First-principles data

Crystal  Space group  System  Method  Remark  Result  measured
monoclinic ZrO₂  -  Re substitutional on Zr (Re_Zr), net spin moment: 1 μB for charge -2, 0 μB for charge -3  HISS  one charge is never the lowest (negative U); the spin is unsure; this method missed its lab check  (2-/3-) CTL above the VBM 5.72 eV; (2-/3-) CTL below the CBM 0.41 eV  -
triclinic HfZrO₄  No. 2  C substitutional on O (C_O), chemically ordered alloy, 2i lattice site, neighbour shell of 1 Hf, 2 Zr and 1 O with mean radius 2.20 Å  HSE06  a charge may not be stable; the host's gap may be too narrow  (0/-) CTL above the VBM 3.27 eV; (0/-) CTL below the CBM 2.18 eV; (-/2-) CTL above the VBM 3.41 eV; (-/2-) CTL below the CBM 2.04 eV  -
beta-Si₃N₄  No. 176  Ir substitutional on Si (Ir_Si), net spin moment: 1 μB for charge 0, 2 μB for charge -1  HSE06  the spin is unsure  (0/-) CTL above the VBM 2.74 eV; (0/-) CTL below the CBM 3.03 eV  -
Si  -  Ta substitutional (Ta_Si), net spin moment: 1 μB for charge 0, 2 μB for charge -1  r²SCAN  this method missed its lab check  (0/-) CTL above the VBM 0.51 eV; (0/-) CTL below the CBM 0.26 eV  Si (Fd-3m): defect level below the conduction band = 0.22 eV (for Ta, acceptor)
rutile SnO₂  -  interstitial N atom (Nᵢ)  G0W0 from r2SCAN + r2SCAN relaxation energies  a lower state may be missing; a charge may not be stable; the host's gap may be too narrow; not converged with the cell's size; not checked against measurements  (2+/+) CTL above the VBM 1.30 eV; (+/0) CTL above the VBM 1.61 eV  -
Al7BN8  Cm  interstitial P, an ordered alloy  DD-RSH-CAM  a lower state may be missing; a charge may not be stable; this method missed its lab check  (+/0) CTL above the VBM 3.61 eV; (+/0) CTL below the CBM 2.31 eV; (0/-) CTL above the VBM 3.72 eV; (0/-) CTL below the CBM 2.19 eV  -
adatom of H on free-standing monolayer WS2 (2H) under 2% biaxial compression  -  -  r2SCAN+rVV10  such values missed their lab check  (0/-) CTL above the VBM 1.82 eV; (0/-) CTL below the CBM 0.29 eV; (0/-1) transition level referenced to vacuum -4.05 eV  -
rutile (TiO₂)  -  interstitial Ar atom (Arᵢ)  r2SCAN with HSE06 band edges  the carriers may be the host's own; a lower state may be missing; the guest may have taken a host atom's site; the host's gap is unsure; the carriers probably lie mostly on the host's atoms  (2+/0) CTL above the VBM 1.69 eV; (2+/0) CTL below the CBM 1.68 eV  -
wurtzite BeO  No. 186  Si substitutional on Be (Si_Be)  G0W0 from r2SCAN + r2SCAN relaxation energies  not converged with the cell's size; an unsure finite-size correction; a charge may not be stable; the host's gap may be too narrow; not checked against measurements  (3-/4-) CTL above the VBM 9.40 eV  -
free-standing 2H-MoTe₂ monolayer containing O_Te next to V_Te in the opposite Te sublayer  -  -  HSE06  a charge is only barely stable; such values missed their lab check  (2+/+) CTL above the VBM -0.30 eV; (2+/+) CTL below the CBM 1.87 eV; (+2/+1) transition level referenced to vacuum -5.52 eV; (+/0) CTL above the VBM 0.05 eV; (+/0) CTL below the CBM 1.52 eV; (+1/0) transition level referenced to vacuum -5.17 eV  -
Ge  -  interstitial C atom (Cᵢ), lowest-energy configuration for each charge state  r²SCAN  the spin is unsure  (+/0) CTL above the VBM 0.13 eV; pressure coefficient of the energy separation from the VBM up to the (+1/0) level -9 meV/GPa; pressure coefficient of the (+1/0) transition level relative to the conduction band, as depth below the CBM 55 meV/GPa  -
Br_S defect in a free-standing 1T-PtS₂ monolayer  -  -  dielectric-dependent range-separated hybrid r2SCAN  such values missed their lab check  (+/0) CTL above the VBM 1.58 eV; (+/0) CTL below the CBM 1.58 eV; (+1/0) transition level referenced to vacuum -5.69 eV; (0/-) CTL above the VBM 2.59 eV; (0/-) CTL below the CBM 0.57 eV; (0/-1) transition level referenced to vacuum -4.67 eV  -
monoclinic HfO₂  -  Ca substitutional on Hf (Ca_Hf)  DD-RSH-CAM  -  (2+/+) CTL above the VBM 0.90 eV; (2+/+) CTL below the CBM 5.88 eV; (+/0) CTL above the VBM 1.52 eV; (+/0) CTL below the CBM 5.27 eV; (0/2-) CTL above the VBM 1.93 eV; (0/2-) CTL below the CBM 4.85 eV  -
B-site Ti substitutional in a freestanding hexagonal BN sheet  -  -  r2SCAN+rVV10 with spin–orbit coupling  such values missed their lab check  (+/0) CTL above the VBM 1.13 eV; (+1/0) transition level referenced to vacuum -4.91 eV  -
ceria (CeO2)  Fm-3m  Na on Ce's site  HSE06  r2SCAN misplaces the host's 4f levels; the host's gap may be too narrow  (+/0) CTL above the VBM 0.69 eV; (+/0) CTL below the CBM 2.94 eV; (0/3-) CTL above the VBM 1.58 eV; (0/3-) CTL below the CBM 2.05 eV  -
hexagonal La2O3  P-3m1  vacancy of O, in its lowest form at each charge  HSE06  its two charges lie on unlike sites or axes; not checked against measurements  (2+/+) CTL above the VBM 3.68 eV; pressure coefficient of the energy separation from the VBM up to the (+2/+1) level 6 meV/GPa; pressure coefficient of the (+2/+1) transition level relative to the conduction band, as depth below the CBM -1 meV/GPa  -
molybdenite (MoS₂)  No. 194  K substitutional on Mo (K_Mo)  DD-RSH-CAM  not converged with the cell's size; a lower state may be missing  (-/2-) CTL above the VBM 0.64 eV; (-/2-) CTL below the CBM 0.82 eV  -
AlN  -  N antisite on the Al site (N_Al), lowest-energy configuration for each charge state  r²SCAN  not checked against measurements  (+/0) CTL above the VBM 1.72 eV; pressure coefficient of the energy separation from the VBM up to the (+1/0) level 3 meV/GPa; pressure coefficient of the (+1/0) transition level relative to the conduction band, as depth below the CBM 39 meV/GPa  -
Cr on Pt's site in free-standing monolayer 1T-PtSe2  -  -  dielectric-dependent range-separated hybrid r2SCAN  such values missed their lab check  (+/0) CTL above the VBM 0.19 eV; (+/0) CTL below the CBM 2.28 eV; (+1/0) transition level referenced to vacuum -6.25 eV; (0/-) CTL above the VBM 0.98 eV; (0/-) CTL below the CBM 1.49 eV; (0/-1) transition level referenced to vacuum -5.46 eV  -
anosovite-type Ta₃N₅  -  P substitutional on Ta (P_Ta), 8f position, CN = 6 (N), average neighbour distance 2.09 Å  r2SCAN with HSE06 band edges  -  (4+/3+) CTL above the VBM 0.88 eV; (4+/3+) CTL below the CBM 1.39 eV  -
α-Ga₂O₃  -  Ge substitutional on Ga (Ge_Ga)  DD-RSH-CAM + a hydrogenic model with r2SCAN's band mass  the host's gap may be too wide; this method missed its lab check  (+/0) CTL above the VBM 5.89 eV; (+/0) CTL below the CBM 0.02 eV  Ga2O3 (β, C2/m): defect level below the conduction band = 30 meV, or 0.03 eV (for Ge, shallow donor, temperature-dependent Hall effect), defect level below the conduction band = 17.5 meV (for Ge, donor)
4H-SiC  -  Ir substitutional on Si (Ir_Si), at the h site of Si, total magnetic moment 2 μ_B for q = -1 and 3 μ_B for q = -2  r²SCAN  this method missed its lab check  (-/2-) CTL above the VBM 2.44 eV; (-/2-) CTL below the CBM 0.17 eV  -
Cr_Hf defect in a free-standing 1T-HfS₂ monolayer  -  -  rev-vdW-DF2  depends on the cell's size; one charge is never the lowest in HSE06 (negative U); such values missed their lab check  (+/0) CTL above the VBM -0.68 eV; (+/0) CTL below the CBM 1.90 eV; (+1/0) transition level referenced to vacuum -7.20 eV  -
wurtzite GaN  P63mc  vacancy of Ga next to a vacancy of N, net spin 1 μB at charge +1 and 0 μB at charge 0  r²SCAN  this method missed its lab check  (+/0) CTL above the VBM 0.75 eV; (+/0) CTL below the CBM 1.61 eV  -